Calculated properties

formula  symmetry  system  method  remark  calculated E_gap [eV]
Ca2AgAuP2  C2/m, #12  -  HISS  doubtful  0.61
YAg2Si2  Fmmm, #69  -  HSEsol  -  0.00
ZnN6  C2  -1.6% biaxial strain in the (001) plane  HSE06  -  4.87
Ba2SnO4  Pbam, #55  -  r2SCAN  -  2.63
YGaN2  P-4m2, #115  +1% uniaxial strain along [100], other dimensions held  CAM-B3LYP  -  4.56
LuScSe2O6F2  Pm  -  LC-ωPBE  -  10.94
Nb4N5  I4/m, #87  +1.6% biaxial strain in the (001) plane  HSE06  -  0.00
Ir2As2TeSe  P21, #4  -  GW (G0W0 from HSE06)  -  1.53